C15 ZrZn2 | DFT (PBEsol) | DOS near E_F (about ±0.2 eV): 1.229 states/eV per atom
NiAl3 [R-3m], uniaxial [0001] strain of +0.75% | DFT (PBE) | DOS near E_F (about ±0.2 eV): 0.330 states/eV per atom | average band velocity magnitude at E_F: 6.598 10⁵ m/s | energy relative to the unstrained structure: 0.379 meV per atom | longitudinal stress in uniaxial tension (+) or compression (−): 1.123 GPa